{"compound": "the reaction AlI2* → AlI* + I* on Mo(321)", "method": "RPBE//rev-vdW-DF2", "remark": "a bond is so stretched that an adsorbate may be little more than its pieces; no saddle, as the path falls straight to the products", "peak energy of the proposed reaction pathway with respect to the adsorbed reactant [eV]": 0.02}